First-principles data

Formula  Space group  System  Functional  Median heat-carrier MFP [nm]  v_median of heat-carrying phonons [km s⁻¹]  τ_median of heat-conducting phonons [ps]
Ca3Ga2P4  C2/c  at 300 K  r²SCAN  28  3.2  8.1
YLaBa3S6  R-3c, no. 167  temperature: 600 K  r2SCAN+rVV10  13  2.4  5.0
GeSbP  Pm  at 300 K  r2SCAN+rVV10  91  2.0  54
CdAlSbS  R3m  at 300 K  r2SCAN+rVV10  100  2.1  47
ZrNa2Ge2O7  P-1, no. 2  temperature: 300 K  r²SCAN  4.6  2.4  1.9
HfCoF6  R-3, no. 148  temperature: 300 K  r2SCAN+U  9.2  2.3  4.0
SnGaON  Pca21, no. 29  temperature: 300 K  r2SCAN+rVV10  270  2.7  94
B19 TiAu  Pmma  at 600 K  r²SCAN  11  2.0  5.9
NbP2S8  P-4n2, no. 118  temperature: 600 K  r²SCAN  20  1.5  8.8
Mg2CdZnO4  I-42m  at 600 K  r²SCAN  25  3.5  8.6
alpha-trizinc diphosphate  -  temperature: 600 K  r²SCAN  6.4  2.1  2.8
Ca4GeSe5  I4, no. 79  temperature: 300 K  r2SCAN+rVV10  14  2.3  6.2
CuAu-I-type PdMn  -  temperature: 600 K  r²SCAN  6.5  2.3  3.0
Cu3O2H2F4  P21/c, no. 14  temperature: 300 K  r²SCAN  16  2.4  5.6
CdCuAgSiTe4  I-4, no. 82  temperature: 300 K  r2SCAN+rVV10  74  1.7  42
β-hafnium nitride bromide  -  temperature: 600 K  r2SCAN+rVV10  18  2.4  6.8